harmonic transition-state theory on r²SCAN+rVV10//rev-vdW-DF2 run on HCl* + O* → OH* + Cl* on Ni(111) (remark: the same calculation in rev-vdW-DF2 missed its lab check on barriers; the path may rise further; only an estimate, as no saddle converged) finished: lg(kf/s⁻¹) at 200 °C, site-normalised, unit coverages = 13.0, lg(kf/s⁻¹) at 300 °C, site-normalised, unit coverages = 12.7, lg(kf/s⁻¹) at 400 °C, site-normalised, unit coverages = 12.4, log₁₀(k_−1/s⁻¹), reverse step, per site with θ = 1 for each reacting adsorbate, T = 300 °C = -1.5
harmonic transition-state theory on optB88-vdW//rev-vdW-DF2 run on reaction Ru(chd)(CO)3* + O* → Ru(cyclo[CH2CHCHCHCHCH])(CO)3* + OH* on Ru(10-15) precovered with 5.9 O per nm², 1.69 nm² cell, chd: 1,3-cyclohexadiene (remark: the same calculation in rev-vdW-DF2 missed its lab check on clean surfaces' barriers; a ligand is bound by another atom than usual; the layer rearranges into a higher form than its reference, and a lower one may exist; an adsorbed state may be short-lived; the search may have missed a lower arrangement of the layer; may be too fast, as any rise to the separated fragments isn't counted) finished: lg(kf/s⁻¹) at 200 °C, site-normalised, unit coverages = -0.8, lg(kf/s⁻¹) at 300 °C, site-normalised, unit coverages = 1.6, lg(kf/s⁻¹) at 400 °C, site-normalised, unit coverages = 3.3
harmonic transition-state theory on RPBE//rev-vdW-DF2 run on reaction Zr(cyclo[CCHCHCHCH])CpCl2* → ZrCpCl2* + cyclo[CCHCHCHCH]* on Si-terminated ZrSi2(021) (axes c < a < b) (remark: the saddle has no imaginary mode on a rigid slab; the barrier may be too low, as DFT didn't follow the whole path; DFT didn't follow the whole path) finished: log10 of the forward rate coefficient in s⁻¹ at 200 °C = -2.2, log10 of the forward rate coefficient in s⁻¹ at 300 °C = 0.5, log10 of the forward rate coefficient in s⁻¹ at 400 °C = 2.4, log₁₀(k_−1/s⁻¹), reverse step, per site with θ = 1 for each reacting adsorbate, T = 300 °C = -2.3
harmonic transition-state theory on RPBE//rev-vdW-DF2 run on the reaction CH3C(CH)CH3* → CH3C(C)CH3* + H* on Al-terminated D023-ZrAl3(110) finished: log10 of the forward rate coefficient in s⁻¹ at 200 °C = 2.4, log10 of the forward rate coefficient in s⁻¹ at 300 °C = 4.2, log10 of the forward rate coefficient in s⁻¹ at 400 °C = 5.5, log₁₀(k_−1/s⁻¹), reverse step, per site with θ = 1 for each reacting adsorbate, T = 300 °C = 8.8
harmonic transition-state theory on rev-vdW-DF2 run on conversion of surface-bound HCOOH to surface-bound CHOH and one O adatom on Mo(321) with acac preadsorbed at an areal density of 1.8 nm⁻², 1.67 nm² cell, acac: acetylacetonate (remark: this method missed its lab check on clean surfaces' barriers; the layer has a lower arrangement that the search missed) finished: log10 of the forward rate coefficient in s⁻¹ at 200 °C = 7.6, log10 of the forward rate coefficient in s⁻¹ at 300 °C = 8.5, log10 of the forward rate coefficient in s⁻¹ at 400 °C = 9.1, log₁₀(k_−1/s⁻¹), reverse step, per site with θ = 1 for each reacting adsorbate, T = 300 °C = -1.9
harmonic transition-state theory on RPBE//rev-vdW-DF2 run on reaction AlCl₂* + NiCl₂* → AlCl₃* + NiCl* on the Al-terminated NiAl(100) surface (remark: the saddle has no imaginary mode on a rigid slab; the saddle is only one stage's, and another may be higher; DFT didn't follow the whole path) finished: lg(kf/s⁻¹) at 200 °C, site-normalised, unit coverages = 8.2, lg(kf/s⁻¹) at 300 °C, site-normalised, unit coverages = 8.9, lg(kf/s⁻¹) at 400 °C, site-normalised, unit coverages = 9.5, log₁₀(k_−1/s⁻¹), reverse step, per site with θ = 1 for each reacting adsorbate, T = 300 °C = 7.8
harmonic transition-state theory on optB88-vdW//rev-vdW-DF2 run on the reaction CH3O* → HCHO* + H* on Al-terminated Ni2Al3(10-11) (remark: the same calculation in rev-vdW-DF2 missed its lab check on barriers; the saddle is mainly another motion than the bond's breaking) finished: log10 of the forward rate coefficient in s⁻¹ at 200 °C = -2.4, log10 of the forward rate coefficient in s⁻¹ at 300 °C = 0.3, log10 of the forward rate coefficient in s⁻¹ at 400 °C = 2.2, log₁₀(k_−1/s⁻¹), reverse step, per site with θ = 1 for each reacting adsorbate, T = 300 °C = 0.2
harmonic transition-state theory on r²SCAN+rVV10//rev-vdW-DF2 run on CHCHCHCHCH(a) → CHCHCHCHC(a) + H(a) on RuAl(110)-Al/Ru (remark: the same calculation in rev-vdW-DF2 missed its lab check on barriers; the slab's lower magnetic state isn't used) finished: log10 of the forward rate coefficient in s⁻¹ at 200 °C = 12.3, log10 of the forward rate coefficient in s⁻¹ at 300 °C = 12.6, log10 of the forward rate coefficient in s⁻¹ at 400 °C = 12.8, log₁₀(k_−1/s⁻¹), reverse step, per site with θ = 1 for each reacting adsorbate, T = 300 °C = 6.2
harmonic transition-state theory on RPBE//rev-vdW-DF2 run on the reaction CH3CH(CH3)OH* → CH3C(CH3)OH* + H* on Rh(111) precovered with 1.9 acac per nm², 1.57 nm² cell, acac: acetylacetonate (remark: the barrier may be too high, as the path starts above the reactants' lowest state; may be too fast, as any rise to the separated fragments isn't counted; the reactant is unbound in this method, so this means little) finished: log10 of the forward rate coefficient in s⁻¹ at 200 °C = -0.3, log10 of the forward rate coefficient in s⁻¹ at 300 °C = 2.0, log10 of the forward rate coefficient in s⁻¹ at 400 °C = 3.6
harmonic transition-state theory on r²SCAN+rVV10//rev-vdW-DF2 run on Al(CH₃)₂* + CuI* → Al(CH₃)₂I* + Cu* step on the (101) facet of θ-phase CuAl₂ with Al/Cu termination (remark: the same calculation in rev-vdW-DF2 missed its lab check on barriers) finished: lg(kf/s⁻¹) at 200 °C, site-normalised, unit coverages = 5.9, lg(kf/s⁻¹) at 300 °C, site-normalised, unit coverages = 6.8, lg(kf/s⁻¹) at 400 °C, site-normalised, unit coverages = 7.4
harmonic transition-state theory on r²SCAN+rVV10//rev-vdW-DF2 run on H abstraction from adsorbed AlH2Cp, giving adsorbed AlHCp and adsorbed H, on Al/Co-terminated CoAl(110) (remark: the same calculation in rev-vdW-DF2 missed its lab check on barriers; an adsorbate's ring lies on the surface, and has nearly left its metal; the slab's lower magnetic state isn't used) finished: log10 of the forward rate coefficient in s⁻¹ at 200 °C = 12.8, log10 of the forward rate coefficient in s⁻¹ at 300 °C = 12.9, log10 of the forward rate coefficient in s⁻¹ at 400 °C = 12.9, log₁₀(k_−1/s⁻¹), reverse step, per site with θ = 1 for each reacting adsorbate, T = 300 °C = 11.8
harmonic transition-state theory on optB88-vdW//rev-vdW-DF2 run on the reaction Ta(CH3OH)(CH3O)4N* → Ta(CH3O)4N* + CH3OH* on N-terminated ε-TaN(10-11) (remark: the same calculation in rev-vdW-DF2 missed its lab check on barriers; the barrier may be far too high, as the path may not begin at the reactant's lowest pose) finished: log10 of the forward rate coefficient in s⁻¹ at 200 °C = 10.6, log10 of the forward rate coefficient in s⁻¹ at 300 °C = 11.2, log10 of the forward rate coefficient in s⁻¹ at 400 °C = 11.7, log₁₀(k_−1/s⁻¹), reverse step, per site with θ = 1 for each reacting adsorbate, T = 300 °C = 0.1
harmonic transition-state theory on rev-vdW-DF2 run on reaction Ru(cyclo[CH2CHCHCHCHCH])(CO)3* → Ru(CO)3* + cyclo[CH2CHCHCHCHCH]* on Ru/Si-terminated CsCl-type RuSi(110) (remark: this method missed its lab check on barriers; an adsorbate's ring lies on the surface, and has nearly left its metal; only an estimate, as no saddle converged) finished: log10 of the forward rate coefficient in s⁻¹ at 200 °C = 8.8, log10 of the forward rate coefficient in s⁻¹ at 300 °C = 9.6, log10 of the forward rate coefficient in s⁻¹ at 400 °C = 10.2
harmonic transition-state theory on optB88-vdW//rev-vdW-DF2 run on cleavage of SiH₃CH₃* into SiH₂CH₃* and H* on the (111) face of Ni/Si-terminated NiSi predosed with 1.9 Me-amd per square nanometre, 1.54 nm² cell, Me-amd: N,N'-dimethylacetamidinate (remark: the same calculation in rev-vdW-DF2 missed its lab check on clean surfaces' barriers; the search may have missed a lower arrangement of the layer) finished: log10 of the forward rate coefficient in s⁻¹ at 200 °C = 6.7, log10 of the forward rate coefficient in s⁻¹ at 300 °C = 7.5, log10 of the forward rate coefficient in s⁻¹ at 400 °C = 8.1, log₁₀ of the reaction probability per gas-surface collision at 300 °C, without blocking by the layer = -3.5
harmonic transition-state theory on optB88-vdW//rev-vdW-DF2 run on the reaction TiCp2* + H* → Ti(Cp)* + CpH* on Si/Ti-terminated Ti5Si3(0001) (remark: the same calculation in rev-vdW-DF2 missed its lab check on barriers; the program warned about an electronic state; the saddle is only one stage's, and another may be higher; a much lower path may exist; DFT didn't follow the whole path) finished: lg(kf/s⁻¹) at 200 °C, site-normalised, unit coverages = -11.3, lg(kf/s⁻¹) at 300 °C, site-normalised, unit coverages = -7.1, lg(kf/s⁻¹) at 400 °C, site-normalised, unit coverages = -4.1, log₁₀(k_−1/s⁻¹), reverse step, per site with θ = 1 for each reacting adsorbate, T = 300 °C = 4.6
harmonic transition-state theory on rev-vdW-DF2 run on O transfer from adsorbed CH₃O to the Si/Ti-terminated C54-TiSi₂(131) surface (unit cell with a < b < c) to give CH₃* and O* (remark: this method missed its lab check on barriers) finished: log10 of the forward rate coefficient in s⁻¹ at 200 °C = -2.2, log10 of the forward rate coefficient in s⁻¹ at 300 °C = 0.3, log10 of the forward rate coefficient in s⁻¹ at 400 °C = 2.0, log₁₀(k_−1/s⁻¹), reverse step, per site with θ = 1 for each reacting adsorbate, T = 300 °C = -8.5
harmonic transition-state theory on r²SCAN+rVV10//rev-vdW-DF2 run on the reaction Hf(cyclo[CCHCHCHCH])(NH)Cl* → Hf(NH)Cl* + cyclo[CCHCHCHCH]* on Hf/N-terminated HfN(100) (remark: the same calculation in rev-vdW-DF2 missed its lab check on barriers; the saddle has no imaginary mode on a rigid slab; a much lower path may exist; DFT didn't follow the whole path) finished: log10 of the forward rate coefficient in s⁻¹ at 200 °C = -11.9, log10 of the forward rate coefficient in s⁻¹ at 300 °C = -7.4, log10 of the forward rate coefficient in s⁻¹ at 400 °C = -4.3, log₁₀(k_−1/s⁻¹), reverse step, per site with θ = 1 for each reacting adsorbate, T = 300 °C = 0.8
harmonic transition-state theory on rev-vdW-DF2 run on the reaction SiH3I* → SiH3* + I* on Co/Si-terminated CoSi2(110) (remark: this method missed its lab check on barriers; it probably has a faster way to split) finished: log10 of the forward rate coefficient in s⁻¹ at 200 °C = 11.5, log10 of the forward rate coefficient in s⁻¹ at 300 °C = 11.7, log10 of the forward rate coefficient in s⁻¹ at 400 °C = 11.8, log₁₀(k_−1/s⁻¹), reverse step, per site with θ = 1 for each reacting adsorbate, T = 300 °C = 8.0, log10 of the reactive sticking probability at 300 °C = 0.0
harmonic transition-state theory on RPBE//rev-vdW-DF2 run on reaction Mo((CH3)3CN)2(N(CH3)2)2* → Mo(CH3C(CH2)(CH3)N)((CH3)3CN)(N(CH3)2)2* + H* on Si-terminated Mo5Si3(110) (remark: the barrier may be too low, as DFT didn't follow the whole path; the reactant is unbound in this method, so this means little) finished: log10 of the forward rate coefficient in s⁻¹ at 200 °C = -1.7, log10 of the forward rate coefficient in s⁻¹ at 300 °C = 0.7, log10 of the forward rate coefficient in s⁻¹ at 400 °C = 2.4
harmonic transition-state theory on optB88-vdW//rev-vdW-DF2 run on the reaction IrF6* → IrF5* + F* on Ir(211) precovered with 7.3 CO per nm², 1.09 nm² cell (remark: the same calculation in rev-vdW-DF2 missed its lab check on clean surfaces' barriers; the layer has a lower arrangement that the search missed; the barrier may be too high, as the path starts above the reactants' lowest state; the layer rearranges into a higher form than its reference, and a lower one may exist; may be too fast, as any rise to the separated fragments isn't counted) finished: log10 of the forward rate coefficient in s⁻¹ at 200 °C = 4.7, log10 of the forward rate coefficient in s⁻¹ at 300 °C = 6.0, log10 of the forward rate coefficient in s⁻¹ at 400 °C = 7.0
harmonic transition-state theory on rev-vdW-DF2 run on dissociation of adsorbed TaCl₅ into adsorbed TaCl₄ and Cl on the H-covered, Si-terminated TaSi₂(10-12) surface (13.8 H nm⁻²), 1.53 nm² cell (remark: this method missed its lab check on clean surfaces' barriers; the surface itself rearranges; may be too fast, as any rise to the separated fragments isn't counted) finished: log10 of the forward rate coefficient in s⁻¹ at 200 °C = 1.6, log10 of the forward rate coefficient in s⁻¹ at 300 °C = 3.4, log10 of the forward rate coefficient in s⁻¹ at 400 °C = 4.7
harmonic transition-state theory on rev-vdW-DF2 run on reaction Si2Cl6* → 2 SiCl3* on Co/Si-terminated CoSi(100) precovered with 1.9 (EtCp) per nm², 1.56 nm² cell (remark: this method missed its lab check on clean surfaces' barriers; the barrier may be far too high, as the top wasn't joined to the reactant; no saddle, as the path falls straight to the products; may be too fast, as any rise to the separated fragments isn't counted) finished: log10 of the forward rate coefficient in s⁻¹ at 200 °C = 0.7, log10 of the forward rate coefficient in s⁻¹ at 300 °C = 2.6, log10 of the forward rate coefficient in s⁻¹ at 400 °C = 4.0, log₁₀ of the reaction probability per gas-surface collision at 300 °C, without blocking by the layer = -3.0
harmonic transition-state theory on r²SCAN+rVV10//rev-vdW-DF2 run on the reaction SiH2Cl2* → SiHCl2* + H* on Si-terminated PtSi(011) (axes b < a < c) precovered with 3.8 CH3 per nm², 1.58 nm² cell (remark: the same calculation in rev-vdW-DF2 missed its lab check on clean surfaces' barriers) finished: log10 of the forward rate coefficient in s⁻¹ at 200 °C = 9.9, log10 of the forward rate coefficient in s⁻¹ at 300 °C = 10.3, log10 of the forward rate coefficient in s⁻¹ at 400 °C = 10.5, log₁₀(k_−1/s⁻¹), reverse step, per site with θ = 1 for each reacting adsorbate, T = 300 °C = -2.6, log₁₀ of the reaction probability per gas-surface collision at 300 °C, without blocking by the layer = -1.8
harmonic transition-state theory on r²SCAN+rVV10//rev-vdW-DF2 run on dissociation of adsorbed SiCl₂ into adsorbed SiCl and Cl on the C-covered, Si-terminated Mo₃Si(110) surface (8.9 C nm⁻²), 1.35 nm² cell (remark: the same calculation in rev-vdW-DF2 missed its lab check on clean surfaces' barriers; the surface itself rearranges; an adsorbed state may be short-lived; the saddle has no imaginary mode on a rigid slab; may include a further rebuilding of the surface) finished: log10 of the forward rate coefficient in s⁻¹ at 200 °C = 6.7, log10 of the forward rate coefficient in s⁻¹ at 300 °C = 7.8, log10 of the forward rate coefficient in s⁻¹ at 400 °C = 8.6